DFT results

We ran DFT-PBEsol on fcc Cu and found that its length of lattice vector a is 3.571 angstrom. Experiment gives Cu (Fm-3m) a = 3.61 Å (fcc, 298 K).
We ran PBE+D3(BJ) on a nanosheet of Hf$_{2}$TiSnS$_{8}$ in No. 10 (2 layers) and found that its cleaving energy is 0.42 J m-2.
When Zn incorporated on the B sublattice (site 3 of 3) in AlBN$_{2}$ in No. 8 (11.1% Zn) is calculated with PBE+D3(BJ) (remark: doubtful), the net spin magnetization integrated over the cell is 0.999 μ_B.
We ran DFT-PBEsol on neutral K on the Lu site in KLuF4 (potassium lutetium fluoride) in #166 (cell size N_atoms = 24) and found that its net spin magnetization integrated over the cell is 2 μ_B and its highest spin moment of any atom is 0.291 μ_B.
When a nanosheet of BiSbSe$_{2}$Te in No. 160 (2 layers) is calculated with HSE06@PBE, the IP is 5.51 eV.
We ran PBEsol+D3(BJ) on a (111)-oriented antifluorite Mg$_{2}$Ge surface in No. 225 (3.7 Å film) and found that its surface energy σ is 1.02 J m-2.
When Co$_{2}$NiCl$_{5}$Br in No. 8 is calculated with r2SCAN0, the computed band gap is 4.94 eV.
When InBiTaSbO$_{8}$ in No. 8 is calculated with DFT-PBEsol, the formation energy is -1.86 eV/atom.